First-principles data

With r2SCAN, we obtain for MgGa (#123) an interband ε2 (0.5 eV) of 15, an interband ε2 (0.75 eV) of 5.9, an interband ε2 (1 eV) of 28, an interband ε2 (1.25 eV) of 28, an interband ε2 (1.5 eV) of 11 and an interband ε2 (2 eV) of 15.
Calculations on Ba2SrCaAu (#123) with r2SCAN yield an interband ε2 (3 eV) of 3.5 and an interband ε2 (5 eV) of 2.4.
With r2SCAN, we obtain for La6MgAl5 (#65) an interband ε2 (3 eV) of 11 and an interband ε2 (5 eV) of 3.8.
With r2SCAN, we obtain for Ti2CoCu (#225) an interband ε2 (0.5 eV) of 64, an interband ε2 (0.75 eV) of 49, an interband ε2 (1 eV) of 31, an interband ε2 (1.25 eV) of 23, an interband ε2 (1.5 eV) of 15 and an interband ε2 (2 eV) of 14.